| crystal | symmetry | system | method | result |
|---|---|---|---|---|
| monoclinic CdSiO₃ | C2/c | wavelength: 248, thickness: 2000, diameter: 80, bias: 5, gap: HSE06, bands: semilocal | a photodiode's simulation (drift-diffusion, with HSE06's gap and AMSET on r²SCAN's bands) | photodiode 3 dB bandwidth 0.28 GHz; photodiode quantum efficiency (QE) at 248 nm 80 %; η × f_3dB 0.22 GHz; J_sat 99.9 A/cm² |
| half-Heusler TiCoSb | - | - | r²SCAN's bands fitted to HSE06's (with spin-orbit coupling) | HSE06+SOC band gap of the bands used 1.40 eV |
| LaThSbSiO4 | Pbcm | - | r2SCAN meta-GGA | bulk modulus B 117 GPa |
| tetragonal Y₂O₂Te | I4/mmm | - | r2SCAN meta-GGA | ρ 5.84 g/cm³; energy above the lowest-energy combination of other phases -108 meV/atom; crystal binding energy relative to isolated atoms 6.49 eV atom⁻¹ |
| HgBe3Te4 | I-42m | - | DD-r²SCANH with spin-orbit coupling | calculated electronic band gap 1.79 eV |
| Al25Si4 | I-43m | - | r2SCAN meta-GGA | ρ 2.77 g/cm³; energy above the lowest-energy combination of other phases 152 meV/atom; crystal binding energy relative to isolated atoms 3.60 eV atom⁻¹; DOS at EF 0.41 per eV per atom |
| orthorhombic ZnInNS | Pmn2₁ | - | HSE06 hybrid DFT | calculated electronic band gap 1.48 eV |
| ScGeTe | P4/nmm | - | r²SCAN+rVV10 | ρ 6.18 g/cm³; energy above the lowest-energy combination of other phases 113 meV/atom; crystal binding energy relative to isolated atoms 4.49 eV atom⁻¹; DOS at EF 0.47 per eV per atom |